Simulation summary

Compound	Symmetry	System	Method	Result
α-SnCN2H5I3	Amm2	+3% uniaxial strain along [010]	SevenNet-l3i5 (machine-learned potential)	strain energy per atom 0.476 meV/atom; stress along the uniaxial loading direction (positive for tension) 0.239 GPa
ZrTiO4	I-4m2	-1% biaxial strain in the (001) plane	PBE	strain energy per atom 1.955 meV/atom; ⟨σ_∥⟩ (tension positive) -2.346 GPa